First-principles data

With r²SCAN, we obtain for tetragonal Sc12HfIn3 (P4/mmm) an average Bader volume of Sc of 17.0 Å3, an average Bader volume of Hf of 45.4 Å3 and an average Bader volume of In of 40.5 Å3.
With r²SCAN, we obtain for orthorhombic Rb7RhO6 (Ibam) a Rh 4d PDOS at EF (states/eV/Rh atom) of 1.33 and an O 2p PDOS at EF (states/eV/O atom) of 1.08.